Computed values

Calculations on YbNi₄Cd (F4̄3m) (biaxially strained by -2% in the (111) plane) with HISS yield a density of states within about 0.2 eV of the Fermi level of 0.468 states/eV per atom, an energy relative to the unstrained cell of 7.891 meV/atom and a mean in-plane stress, positive in tension of -4.865 GPa. Calculations on CuAl (Pmmm) (lattice parameters set to PtAl values) with HSE03 yield a density of states within about 0.2 eV of the Fermi level of 0.340 states/eV per atom. Calculations on ZnZr₃ (Pmm2) with DFT-r2SCAN (remark: doubtful: the average over energy may be far from the value at the Fermi level itself, and can even change the other way) yield a density of states within about 0.2 eV of the Fermi level of 0.984 states/eV per atom. With DFT-HSE06, we obtain for YCoIn₂ (Cmcm) a density of states within about 0.2 eV of the Fermi level of 0.542 states/eV per atom. With r2SCAN+SOC, we obtain for TiP-type MoC (at p = 12 GPa) a density of states within about 0.2 eV of the Fermi level of 0.323 states/eV per atom. Calculations on PdCu₄Sb (F4̄3m) (+2.25% [001]/[110] shear strain) with DFT-HSE06 yield a density of states within about 0.2 eV of the Fermi level of 0.348 states/eV per atom, an energy relative to the unstrained cell of 1.083 meV/atom and a shear stress of 1.099 GPa. With WC, we obtain for Pd₂NiRu₅ (I4/mmm) a density of states within about 0.2 eV of the Fermi level of 1.411 states/eV per atom. Calculations on ZrSnSe₂Te₂ (C2/m) with optB88-vdW yield a density of states within about 0.2 eV of the Fermi level of 0.496 states/eV per atom. Calculations on Li₃Tl (Fm3̄m) (biaxially strained by -0.5% in the (111) plane) with SCAN yield a density of states within about 0.2 eV of the Fermi level of 0.359 states/eV per atom, a mean Fermi velocity of 9.094 10⁵ m/s, an energy relative to the unstrained cell of 0.233 meV/atom and a mean in-plane stress, positive in tension of -0.347 GPa. With DFT-PBEsol, we obtain for WPd₂ (Immm) a density of states within about 0.2 eV of the Fermi level of 0.570 states/eV per atom, a mean Fermi velocity of 4.946 10⁵ m/s, a shear modulus (Hill average) of 122.0 GPa, a Young's modulus (Hill average) of 318.5 GPa, a Poisson's ratio (Hill average) of 0.305 and a longitudinal speed of sound in a polycrystal of 5.378 km/s. With rVV10, we obtain for LaW₂Si₂C (P4/mmm) a density of states within about 0.2 eV of the Fermi level of 0.430 states/eV per atom. With DFT-PBEsol, we obtain for ScIrGa₂ (Cmcm) (+3% strain applied along the [010] axis) a density of states within about 0.2 eV of the Fermi level of 0.614 states/eV per atom, an energy relative to the unstrained cell of 5.882 meV/atom and a uniaxial stress, positive in tension of 3.793 GPa. With DFT-PBEsol, we obtain for Y2TeSe (R3m) (-1.5% uniaxial strain along [11-20]) a density of states within about 0.2 eV of the Fermi level of 0.201 states/eV per atom, an energy relative to the unstrained cell of 1.596 meV/atom and a uniaxial stress, positive in tension of -1.300 GPa. Calculations on Nb₂AuC (R3̄m) with DFT-PBEsol yield a density of states within about 0.2 eV of the Fermi level of 0.493 states/eV per atom and a mean Fermi velocity of 4.821 10⁵ m/s. With DFT-HSE06, we obtain for InAl₃N₃As (R3m) (+1.5% biaxial (0001) strain at constant perpendicular cell length) a density of states within about 0.2 eV of the Fermi level of 0.073 states/eV per atom, an energy relative to the unstrained cell of 6.055 meV/atom and a mean in-plane stress, positive in tension of 4.297 GPa. Calculations on Ta₂NbRe (Fm3̄m) with TPSS yield a density of states within about 0.2 eV of the Fermi level of 0.757 states/eV per atom and a mean Fermi velocity of 6.220 10⁵ m/s. Calculations on Mn₂InP₂ (Cmmm) with BEEF-vdW (remark: not the ground state) yield a density of states within about 0.2 eV of the Fermi level of 0.708 states/eV per atom, a spin polarisation near the Fermi level of 26.80 % and a largest spin moment on one atom of 1.990 μB. With DFT-r2SCAN, we obtain for ScSb (P63/mmc) (at 0.5 GPa) a density of states within about 0.2 eV of the Fermi level of 0.189 states/eV per atom, a mean Fermi velocity of 4.950 10⁵ m/s, a Drude plasma energy (mean over directions) of 2.270 eV, a Drude plasma energy (in the basal plane) of 2.400 eV, a Drude plasma energy (along c) of 1.985 eV and a resistivity times mean free path, ρλ (mean over directions) of 55.64 10⁻¹⁶ Ω m². With DFT (LDA), we obtain for Ru3P2 (P-3m1) a density of states within about 0.2 eV of the Fermi level of 0.515 states/eV per atom. With DFT (LDA), we obtain for LaFe₂C₂ (I4/mmm) (biaxially strained by +3% in the (001) plane) a density of states within about 0.2 eV of the Fermi level of 0.578 states/eV per atom. With LAK, we obtain for Pd2InAl (P4/mmm) a density of states within about 0.2 eV of the Fermi level of 0.320 states/eV per atom. With DFT (LDA), we obtain for AuAsSe (Cm) a density of states within about 0.2 eV of the Fermi level of 0.346 states/eV per atom. With DFT-r2SCAN, we obtain for NiAlSb (F-43m) a density of states within about 0.2 eV of the Fermi level of 0.256 states/eV per atom and a mean Fermi velocity of 6.845 10⁵ m/s. Calculations on NiAlCu₂ (I4̄m2) with DFT-PBEsol yield a density of states within about 0.2 eV of the Fermi level of 0.428 states/eV per atom, a mean Fermi velocity of 6.538 10⁵ m/s, a shear modulus (Hill average) of 60.93 GPa, a Young's modulus (Hill average) of 163.3 GPa, an elastic constant C11 of 211.0 GPa and an elastic constant C12 of 140.3 GPa. With DFT-PBEsol, we obtain for TaHfW₃ (I4mm) (lattice parameters set to TaNbW₃ values) a density of states within about 0.2 eV of the Fermi level of 0.783 states/eV per atom, a Drude plasma energy (mean over directions) of 6.973 eV, a Drude plasma energy (in the basal plane) of 7.477 eV, a resistivity times mean free path, ρλ (mean over directions) of 6.863 10⁻¹⁶ Ω m², a resistivity times mean free path, ρλ (in the basal plane) of 5.872 10⁻¹⁶ Ω m² and a resistivity times mean free path, ρλ (along c) of 10.36 10⁻¹⁶ Ω m². With HSEsol, we obtain for V₂MoCr (Fm3̄m) a density of states within about 0.2 eV of the Fermi level of 0.632 states/eV per atom and a mean Fermi velocity of 6.731 10⁵ m/s. Calculations on TiCu2Ga (P4/mmm) with DFT-PBEsol yield a density of states within about 0.2 eV of the Fermi level of 0.978 states/eV per atom, a mean Fermi velocity of 3.204 10⁵ m/s, a shear modulus (Hill average) of 48.12 GPa, a Young's modulus (Hill average) of 129.6 GPa, a Drude plasma energy (mean over directions) of 5.043 eV and a Drude plasma energy (in the basal plane) of 4.412 eV. Calculations on AuZn₂Al₆ (P6̄2m) (lattice parameters set to NiZn₂Al₆ values) with DFT (LDA) yield a density of states within about 0.2 eV of the Fermi level of 0.253 states/eV per atom. Calculations on VSiO₂ (R3̄m) with r2SCAN+SOC yield a density of states within about 0.2 eV of the Fermi level of 0.617 states/eV per atom. Calculations on ordered Sn₀.₂₅Si₀.₂₅Ge₀.₅ (Fmm2) (biaxially strained by +1.5% in the (010) plane) with SOGGA yield a density of states within about 0.2 eV of the Fermi level of 0.067 states/eV per atom, an energy relative to the unstrained cell of 3.187 meV/atom and a mean in-plane stress, positive in tension of 1.361 GPa. With DFT-HSE06, we obtain for IrB (Immm) a density of states within about 0.2 eV of the Fermi level of 0.269 states/eV per atom and a mean Fermi velocity of 6.546 10⁵ m/s. Calculations on InAgZn (P-6m2) with WC yield a density of states within about 0.2 eV of the Fermi level of 0.265 states/eV per atom and a mean Fermi velocity of 11.80 10⁵ m/s.